* SiHCl$_{3}$_ads → SiCl$_{3}$_ads + H_ads on silicon-terminated NbSi$_{2}$(10$\bar{1}$2): RPBE//rev-vdW-DF2 (remark: not checked against measurements) reaction energy (each species adsorbed separately) -0.47 eV
* Ba-doped orthorhombic Pbcn HfO$_{2}$ with 9.38% of cation sites doped and charge-compensating O vacancies on 4.69% of O sites, zero external stress, random alloy modelled by one Hf$_{29}$Ba$_{3}$O$_{61}$ SQS: r2SCAN+rVV10 (remark: not checked against measurements) shortest edge of the pseudocubic cell 5.053 Å, middle edge of the pseudocubic cell 5.170 Å, longest edge of the pseudocubic cell 5.448 Å
* the gas-phase dissociative ionization e⁻ + GaH2(NHtBu) → GaH2 + NHtBu⁺ (rearranged) + 2 e⁻: CCSD(T)//ωB97X-D3(BJ) (remark: not checked against measurements) thermochemical threshold energy at 0 K 8.87 eV
* model ruthenium native oxide, disordered RuO$_{2}$ on Ru(0001), OH density 3.8 per nm², reaction O-H* + Ru(tmm)(CO)3 → O-Ru(CO)3(tmm·H)* (Ru(tmm)(CO)3 = tricarbonyl(trimethylenemethane)ruthenium) at a full inhibitor layer of (dimethylamino)trimethylsilane (bound by SiMe3(NMe2) + H* → SiC3H9* + C2H7N; 2.5 per nm²), less one molecule per cell,, in-plane cell area 1.57 nm², pressure of the gas 10 Pa: transition-state theory on r2SCAN+rVV10 (remark: not checked against measurements; one patch of a glass that a learned potential made; other bonds change too; the product can fall back, so it assumes a further step that takes 1 s; with estimated vibrations) log10 of the net rate per site in s⁻¹, ignoring competing reactions (150 °C) -11.4, log10 of the net rate per site in s⁻¹, ignoring competing reactions (250 °C) -11.9, log10 of the net rate per site in s⁻¹, ignoring competing reactions (350 °C) -12.3
* gas-phase reaction C6H5NH2 + Si(OH)(OSiH3)3 → H2O + Si(OSiH3)3(NHC6H5), second reactant: a molecular model of a lone silanol; surface modeled: silica: ωB97X-D3(BJ) H-O distance (new bond in the first product) 0.96 Å, H-O Mayer bond order (new bond in the first product) 1.00, Si-N distance (new bond in the second product) 1.71 Å, Si-N Mayer bond order (new bond in the second product) 1.18, Hirshfeld charge on the Si at the reaction site in the second product 0.59 e
* AbA-BcB-CaC-AbA stacked 4-layer MoSe$_{2}$, stacking sequence read from the bottom up, capital letters denote anions: LDA (remark: not checked against measurements; the LDA lacks long-range dispersion) interlayer binding energy (per interface) 12.91 meV/Å²
* monoclinic ZrO$_{2}$(010) sandwiched between TiN(001) electrodes with an excess of 5.5 O atoms/nm², N atom (bonded to 4 Ti at 1.98 to 2.18 Å; 2.2 Å from the defect's centre; in the electrode's outer plane) at a Ti vacancy (in the electrode's outer plane) in a stack: r2SCAN ΔSCF (remark: atoms' shifts narrowly missed their lab check; one small model of the interface; includes a wider rearrangement of the stack; atoms move off their sites) core-level N 1s binding energy (from the Fermi level, calibrated to one measured line) 396.00 eV, core-level N 1s binding-energy shift (relative to the mean line inside the electrode without the defect) -1.18 eV
* reaction Ru(C2H5)Cp(CO)2* + O* → Ru(C2H4)Cp(CO)2* + OH* on Ru(10-15): rev-vdW-DF2 (remark: this method puts whole depositions too far uphill) reaction energy (each species adsorbed separately) -1.14 eV
* β-Ga$_{2}$O$_{3}$ (space group C2/m), migration of the Ge interstitial, path: the lowest for long-range travel along one line, charge +2: PBEsol (remark: a rival form or path lies close; not checked against measurements) lowest principal value of the saddle's elastic dipole less the ground state's orientation average (positive if it expands the crystal) -4.8 eV, middle principal value of the saddle's elastic dipole less the ground state's orientation average (positive if it expands the crystal) -4.0 eV, highest principal value of the saddle's elastic dipole less the ground state's orientation average (positive if it expands the crystal) 0.6 eV
* V_N near the SiO$_{2}$/Si$_{3}$N$_{4}$ interface, 3-coordinated site (all Si) in amorphous Si$_{3}$N$_{4}$, 0.7 Å away from interface 1: TASK (remark: one site in one model; the defect moves or rebonds away from this site; the same calculation in HSE06 missed its lab check) effective correlation energy U (charge 0) -0.09 eV
* pair of neutral Co and Se atoms in vacuum, zero of energy at infinitely separated atoms, lowest electronic state obtained: scalar-relativistic PBE0 (remark: not checked against measurements) interaction energy (0.6 Å apart) 814.1 eV, interaction energy (0.7 Å apart) 474.3 eV, interaction energy (0.8 Å apart) 281.3 eV, interaction energy (0.9 Å apart) 167.2 eV, interaction energy (1 Å apart) 99.45 eV, interaction energy (1.1 Å apart) 59.97 eV
* TaC (space group Fm$\bar{3}$m), randomly placed Ti atoms on Ta sites, concentration 6% on the tantalum sublattice, 2.9 per 100 sites overall: r2SCAN on PBEsol geometries density of states at the Fermi level 0.29 states/(eV atom)
* otherwise H-terminated Si(110), reaction Cl* + H* → HCl(g) (recombinative desorption) at two bonded surface atoms (Si-Cl and Si-H), 1.25 nm² surface cell: transition-state theory on RPBE//r2SCAN+rVV10 (remark: r2SCAN+rVV10 missed its lab check on barriers; the products lie above the transition state) log10 of the rate constant of crossing the barrier in s⁻¹ (400 °C) -5.1, log10 of the rate constant of crossing the barrier in s⁻¹ (600 °C) -0.7, log10 of the rate constant of crossing the barrier in s⁻¹ (800 °C) 2.0, log10 of the rate constant of crossing the barrier in s⁻¹ (1000 °C) 3.9
* aqueous half-reaction [Ti(OH)(H2O)5]³⁺ + e⁻ ⇌ [Ti(OH)(H2O)5]²⁺: ωB97M-V/SMD//B3LYP-D4 with 12 explicit outer waters (remark: the method's mean absolute error on like measurements is 0.19 V) standard reduction potential vs SHE 0.47 V
* hydroxylated α-Al2O3(0001), with 15.3 bridging OH per nm², surface Al atom (bonded to 6 O, and to Al of the adsorbate; 3.1 Å below the adsorbate-free surface's top heavy atom) beside the adsorbed product of the step O-H* + (O)2AlCl* → (O)3Al* + HCl (earlier: AlCl3 monomer binds at O-H and loses Cl as HCl, then the grafted group loses Cl as HCl to another O-H), coverage 0.73 per nm²: HSE06 ΔSCF on r2SCAN+rVV10 geometries (remark: its lab check passed, but had no case like this; the product may have lower forms) core-level Al 2p3/2 binding-energy shift (relative to the substrate's own line) 0.10 eV
* gaseous SiF4(NH3), name: amminetetrafluorosilicon: binary-encounter-Bethe (BEB) theory on Hartree-Fock orbitals with an ωB97M-V threshold (remark: not checked against measurements; its ionization threshold is unsure) peak total electron-impact ionization cross section 8.43 Å², electron energy at the peak of the ionization cross section 114 eV
* monoclinic HfO2 (space group P21/c), Ta on Hf's site, charge +1, no free-carrier scattering, 1e20 defects/cm³, axes a < b < c: r2SCAN + T-matrix and Boltzmann transport (remark: this method missed its lab check on dopants that give free carriers; the defect's scattering is probably a little low; the change in the bonds probably reaches beyond the atoms calculated; the host's anharmonic force constants fit less well than usual) lattice thermal conductivity at 300 K (along a) 13.0 W/(m K), lattice thermal conductivity at 300 K (along b) 14.4 W/(m K), lattice thermal conductivity at 300 K (perpendicular to a and b) 11.0 W/(m K)
* substitutional Pt on one Si site 4.4 Å below the Si-terminated (112) surface of tetragonal WSi$_{2}$: BEEF-vdW on rescaled rev-vdW-DF2 geometries (remark: the same calculation in rev-vdW-DF2 missed its lab check on pure metals) substitution energy (Pt taken from solid Pt, Si returned to solid Si) 2.00 eV
* gaseous RhH, name: rhodium monohydride: binary-encounter-Bethe (BEB) theory on Hartree-Fock orbitals with an ωB97M-V threshold (remark: not checked against measurements; Hartree-Fock's electronic state may differ from DFT's) total electron-impact ionization cross section at 10 eV 0.239 Å², total electron-impact ionization cross section at 12 eV 0.698 Å², total electron-impact ionization cross section at 15 eV 1.81 Å², total electron-impact ionization cross section at 20 eV 3.33 Å², total electron-impact ionization cross section at 30 eV 5.08 Å², total electron-impact ionization cross section at 50 eV 6.27 Å²
* gas-phase reaction AlEt3(thf) → AlEt3 + THF, thf: tetrahydrofuran: a collision-limit estimate on PBE0-D3(BJ) (remark: not checked against measurements) log10 of an upper bound on the high-pressure rate constant in s⁻¹ (200 °C) 8.7, log10 of an upper bound on the high-pressure rate constant in s⁻¹ (300 °C) 10.5, log10 of an upper bound on the high-pressure rate constant in s⁻¹ (400 °C) 11.7
* InGaZnO$_{4}$ (space group P2/m), Ga-on-Zn antisite adjacent to an In vacancy, Ga and Zn ordered in rows, charge -1, spin 1/2, on the In site with 6 O at a mean 2.19 Å, about Cs symmetry, nucleus: Ga with 5 O at 1.87 to 2.17 Å, 3.7 Å from the atom with the most spin, mean of 2 alike: HSE06 quadrupole coupling eQVzz/h of ⁶⁹Ga 9.75 MHz, field-gradient asymmetry η 0.35, net spin on the atom (in its Voronoi cell) -0.001 electrons
* non-crystalline In–Ga–Zn oxide with [In]:[Ga]:[Zn] = 2:1:2, In atom (bonded to 5 O at 2.07 to 2.23 Å), sample 2, generated by quenching, no defect introduced: r2SCAN with semicore states (remark: such values missed their lab check, which had only other elements; a learned potential made the glass) quadrupole coupling C_Q of ¹¹⁵In 297 MHz
* amorphous In-Zn-O with In:Zn = 1:3, O atom (bonded to 4 Zn; 3.96 Å from the defect) at an O vacancy (charge 0; the missing O was bonded to 1 In and 3 Zn; nearest metals Zn at 1.6 Å, Zn at 1.8 Å, In at 1.9 Å, Zn at 3.1 Å and Zn at 3.2 Å): HSE06 on r2SCAN geometries (remark: such values missed their lab check; a learned potential made the glass; it may ionize in a larger cell) quadrupole coupling C_Q of ¹⁷O 2.14 MHz
* α-quartz GeO2 (space group P3121), vacancy of O next to a vacancy of O, charge +1, spin 1/2, about C1 symmetry, nucleus: O with 2 Ge at 1.73 to 1.77 Å, 3.55 Å from the atom with the most spin: DD-PBE0 on HSE06 geometries (remark: this charge is never the stable one) isotropic ¹⁷O hyperfine coupling a -19.0 MHz, axial ¹⁷O hyperfine coupling b (A∥ = a + 2b) -3.58 MHz, quadrupole coupling eQVzz/h of ¹⁷O -7.92 MHz, net spin on the atom (in its Voronoi cell) 0.019 electrons
* TS for inward diffusion of H at Rh(110), 1.6 H atoms per nm², between the lowest-energy site up to 2.15 Å below the surface and the lowest-energy site 2.15–4.3 Å below it: rev-vdW-DF2 vibrational frequency of H in the fixed host (lower of two modes across the path) 1571 cm⁻¹, vibrational frequency of H in the fixed host (higher of two modes across the path) 1596 cm⁻¹
* ionizing collision of an electron with a free XeF$_{2}$ molecule producing XeF + F⁺ + 2e: CCSD(T)//ωB97X-D3(BJ) (remark: not checked against measurements) thermochemical threshold energy at 0 K 19.85 eV
* WSe$_{2}$/Ga$_{2}$Se$_{3}$ heterobilayer with polar α-In$_{2}$Se$_{3}$-type Ga$_{2}$Se$_{3}$, commensurate 2×2/√3×√3 heterobilayer, twist angle 30°, strain applied to the polar layer, whose dipole points at WSe$_{2}$ on its 4-fold coordinated face: HSE06 on r2SCAN+rVV10 geometries (remark: not checked against measurements) valence band offset (WSe2's edge minus the polar layer's) -0.069 eV, valence band edge of WSe2 relative to the vacuum below the polar layer -6.769 eV, conduction band offset (WSe2's edge minus the polar layer's) 0.098 eV, conduction band edge of WSe2 relative to the vacuum below the polar layer -4.734 eV
* wurtzite GaN, O-on-N substitution adjacent to a Ga vacancy, charge +1, spin 3/2, about Cs symmetry, nucleus: Ga with 4 N at 1.93 to 1.95 Å, 1.93 Å from the atom with the most spin: HSE06 (remark: a state with opposed spins is lower; the ground state is unsure) quadrupole coupling eQVzz/h of ⁶⁹Ga 12.0 MHz, field-gradient asymmetry η 0.15, net spin on the atom (in its Voronoi cell) -0.005 electrons, net s spin on the atom (in its PAW sphere) -0.006 electrons, net p spin on the atom (in its PAW sphere) -0.012 electrons, net d spin on the atom (in its PAW sphere) 0.009 electrons
* clean (110) surface of tungsten, Mo(CO)6 adsorbed on a full inhibitor layer of 2,2,6,6-tetramethyl-3,5-heptanedione (enol) (bound by Hthd → C11H19O2* + ½ H2; 1.3 per nm²), 1.48 nm² supercell: transition-state theory on rev-vdW-DF2//r2SCAN+rVV10 (remark: not checked against measurements; it binds more strongly between the inhibitors; its electronic state is in doubt; with estimated vibrations) log10 of the rate constant of molecular desorption in s⁻¹ (150 °C) 12.7
* β-Si$_{3}$N$_{4}$, Mn-on-Si substitution, orientation-averaged, defect charge -2, spin moment 5 μ$_{B}$, neglecting scattering by free electrons and holes: HSE06 (partly with r2SCAN force constants) + T-matrix and Boltzmann transport (remark: the same calculation in r2SCAN missed its lab check on dopants that give free carriers; the defect's scattering is probably a little low; leaves out scattering by the defect's spin or reorientation; may not be converged in the phonon mesh; this method makes the pure crystal's conductivity far too high; a defect's relative effect may be much too large) threshold defect concentration (lowering the lattice thermal conductivity at 300 K by 10%) 2.8e+18 cm⁻³, threshold defect concentration (lowering the lattice thermal conductivity at 300 K by 50%) 4.2e+19 cm⁻³
* elementary step SiCl$_{3}$I* → SiCl$_{2}$I* + Cl* on the Ni-terminated (100) surface of δ-Ni$_{2}$Si (axes b < a < c): rev-vdW-DF2 (remark: the saddle is mainly another motion than the bond's breaking) Si-Cl distance in the transition state (breaking bond) 2.09 Å, magnitude of the transition state's imaginary frequency (rigid slab) 80 cm-1, net Bader charge on the adsorbate in the transition state -0.06 e, zero-point correction to the forward barrier -0.02 eV
* reactant complex of the gas-phase oxidative addition Rh(acac) + SiH2Cl2 → RhH(SiHCl2)(acac), triplet; acac: acetylacetonate: ωB97X-D3(BJ) Si-H distance (bond that the reaction breaks) 1.47 Å, Si-H Mayer bond order (bond that the reaction breaks) 0.96, Rh-Si distance (bond that the reaction forms) 2.31 Å, Rh-Si Mayer bond order (bond that the reaction forms) 0.70, Rh-H distance (bond that the reaction forms) 3.26 Å, Rh-H Mayer bond order (bond that the reaction forms) 0.00